Formula  Space group  System  Method  Largest persistent d-electron local moment in the paramagnet [μ_B]  Largest instantaneous d-shell moment m_inst [μ_B]
Mn2FeAl3(110)  P4/mmm, No. 123  t_film = 8.0 Å  PBEsol+DMFT  2.840  3.140
ordered Zr0.75Ti0.25SSe  Cm, No. 8  -  PBEsol+DMFT  0.044  1.434